Computed values

| crystal | symmetry | theory | result |
|---|---|---|---|
| ZrTiZn2 | #123 | r2SCAN | mean Bader atomic volume of zirconium 16.8 Å^3; mean Bader atomic volume of titanium 12.2 Å^3; mean Bader atomic volume of zinc 19.0 Å^3 |
| Sc3Mg2Ru | #123 | r2SCAN | mean Bader atomic volume of scandium 15.0 Å^3; mean Bader atomic volume of magnesium 24.9 Å^3; mean Bader atomic volume of ruthenium 32.6 Å^3 |
| SrFe2AmO6 | Pmn21 | r2SCAN+U | mean Bader atomic volume of strontium 15.2 Å^3; mean Bader atomic volume of iron 7.4 Å^3; mean Bader atomic volume of americium 15.9 Å^3; mean Bader atomic volume of oxygen 12.0 Å^3 |
| NiPS | #60 | r2SCAN+rVV10 | mean Bader atomic volume of nickel 12.2 Å^3; mean Bader atomic volume of phosphorus 14.7 Å^3; mean Bader atomic volume of sulfur 19.8 Å^3 |
| Sc7NCl12 | #148 | r2SCAN | mean Bader atomic volume of scandium 10.8 Å^3; mean Bader atomic volume of nitrogen 16.3 Å^3; mean Bader atomic volume of chlorine 27.8 Å^3 |
| La3NiGaS7 | #173 | r2SCAN | mean Bader atomic volume of lanthanum 20.7 Å^3; mean Bader atomic volume of nickel 10.7 Å^3; mean Bader atomic volume of gallium 11.8 Å^3; mean Bader atomic volume of sulfur 26.9 Å^3 |
| K3TlTh2S6 | #12 | r2SCAN+rVV10 | mean Bader atomic volume of potassium 21.7 Å^3; mean Bader atomic volume of thallium 30.8 Å^3; mean Bader atomic volume of thorium 21.5 Å^3; mean Bader atomic volume of sulfur 34.4 Å^3 |
| Ba6AgAu5 | #71 | r2SCAN | mean Bader atomic volume of barium 27.8 Å^3; mean Bader atomic volume of silver 34.6 Å^3; mean Bader atomic volume of gold 36.7 Å^3 |
| CsRb2CeF6 | #14 | r2SCAN+U | mean Bader atomic volume of cesium 37.3 Å^3; mean Bader atomic volume of rubidium 27.6 Å^3; mean Bader atomic volume of cerium 18.7 Å^3; mean Bader atomic volume of fluorine 19.3 Å^3 |
| Rb2BiF6 | #14 | r2SCAN | mean Bader atomic volume of rubidium 26.4 Å^3; mean Bader atomic volume of bismuth 14.6 Å^3; mean Bader atomic volume of fluorine 18.1 Å^3 |
| Ca2HoTaO6 | P21/c | r2SCAN | mean Bader atomic volume of calcium 11.8 Å^3; mean Bader atomic volume of holmium 12.7 Å^3; mean Bader atomic volume of tantalum 8.9 Å^3; mean Bader atomic volume of oxygen 14.1 Å^3 |
| WMnFe | #74 | r2SCAN | mean Bader atomic volume of tungsten 16.3 Å^3; mean Bader atomic volume of manganese 10.7 Å^3; mean Bader atomic volume of iron 11.3 Å^3 |
| Ba3PtIn3 | C2/m | r2SCAN | mean Bader atomic volume of barium 32.1 Å^3; mean Bader atomic volume of platinum 32.1 Å^3; mean Bader atomic volume of indium 39.0 Å^3 |
| C2H8Co3O10S2 | P21/c | r2SCAN+rVV10 | mean Bader atomic volume of cobalt 9.4 Å^3; mean Bader atomic volume of hydrogen 3.8 Å^3; mean Bader atomic volume of carbon 8.8 Å^3; mean Bader atomic volume of oxygen 14.2 Å^3; mean Bader atomic volume of sulfur 5.1 Å^3 |
| Y4CoB14 | P4/mnc | r2SCAN | mean Bader atomic volume of yttrium 13.2 Å^3; mean Bader atomic volume of cobalt 10.5 Å^3; mean Bader atomic volume of boron 9.4 Å^3 |
| Li6CrH8 | #225 | r2SCAN | mean Bader atomic volume of lithium 3.5 Å^3; mean Bader atomic volume of chromium 11.8 Å^3; mean Bader atomic volume of hydrogen 12.4 Å^3 |